Computed values

1. EuK3F7 (Cm): r2SCAN meta-GGA hole effective mass along the b axis 17 mₑ, effective hole mass along a direction 3° from the a axis 19 mₑ, valence-band hole effective mass at an angle of 3° to the reciprocal axis c* 22 mₑ
2. C7H7Cl2CuNO (P-1): r2SCAN+rVV10 effective density of states at the valence band edge at 300 K 8.4e+20 per cm³, energy offset ΔE to the next same-spin valence band 0.00 eV, energy spacing ΔE between the α- and β-spin valence-band tops 0.02 eV
3. Ti2IrIn (P4/mmm): r2SCAN meta-GGA electric field gradient Vzz at Ti 1.23 ×10²¹ V/m², (Vxx − Vyy)/Vzz at the Ti site 0.00, modulus of the titanium nuclear quadrupole coupling e²Qq/h 7.35 MHz, highest Ti NQR frequency 1.57 MHz, electric field gradient Vzz at In -10.8 ×10²¹ V/m², (Vxx − Vyy)/Vzz at the In site 0.00
4. Nb6HfCl18 (R-3): r2SCAN+SOC SOC-induced valence-band spin splitting 0.00 meV, linear-in-k valence-band spin-splitting parameter 0.00 eV Å, CB spin splitting 0.00 meV, coefficient α of the linear-in-k spin splitting in the conduction band 0.00 eV Å